Calculated properties

crystal  symmetry  case  functional  remark  result
Mg6 S1 Se5  C2/m  -  r2SCAN  -  V/N 20.0 A^3/atom
La2 Mg1  Cmcm  -  r2SCAN  -  DOS near EF (about ±0.2 eV) 1.112 states/eV per atom
Sc2Pd3Sn2  R3m  -  PBEsol  -  DOS near EF (about ±0.2 eV) 0.672 states/eV per atom; shear modulus (VRH average) 35.49 GPa; polycrystalline Young's modulus (Hill) 96.97 GPa; C11 180.4 GPa; C12 107.7 GPa; C13 81.28 GPa
Ba1 C1 Cs1 F1 O3  P-6m2  -  PBEsol  doubtful  reciprocal of the direction-averaged inverse hole effective mass 4.654 m_0
hexagonal magnesium diboride  -  +3% shear strain between [1-100] and [11-20]  HSE06  -  DOS near EF (about ±0.2 eV) 0.182 states/eV per atom; Fermi-surface average of vF 9.631 10⁵ m/s; strain energy 3.868 meV/atom; shearing stress (τ) 5.577 GPa
La1 Sb1 Si2  P4/mmm  -  r2SCAN  -  a 4.632 Å; length of lattice vector c 4.257 Å; calculated density 5.760 g cm⁻³; average distance from each atom to its closest neighbor 3.146 Å; average bond length from Si to its 12 closest atoms 3.189 Å
ordered Sn₀.₃₇₅Ge₀.₂₅Si₀.₃₇₅  P3m1  at 1.5 GPa  HISS  -  computed band gap Eg 0.00 eV
Al1 As2 In3 Sb2  Pmm2  -  LDA  -  ΔEf -0.18 eV atom⁻¹
Al2 Ga1 N3 Zr6  C2/m  -  PBEsol  -  V/N 16.0 A^3/atom
Ge1 Ru2 Ti1  Fm-3m  -  TM  -  V/N 13.7 A^3/atom
V5W4  P-3m1  -  r2SCAN  -  phonon contribution to the basal-plane electrical resistivity at 300 K 11.67 uOhm cm; 300 K lattice-scattering resistivity along c 14.16 uOhm cm; EPC constant λ 0.616; conduction-electron mean free path at 300 K 5.848 nm
Sr₂V₂O₇ (distrontium divanadate)  C2/m  -  r2SCAN+D3(BJ)  -  ΔEf -3.01 eV atom⁻¹
Au1 B1 Ti1  Cmcm  -  PBEsol  -  ΔEf -0.74 eV atom⁻¹
B2 Nb1 O6 Rb1  R-3  -  MACE-MPA-0 (machine-learned potential)  doubtful; without LO-TO splitting  highest-frequency Γ mode without LO–TO splitting 1166 1/cm
Au4 Hf1  I4/m  -  PET-OMat-S (machine-learned potential)  -  V/N 18.1 A^3/atom
Bi1 Cl6 In2 Rb1  R3  -  PBEsol  -  V/N 34.6 A^3/atom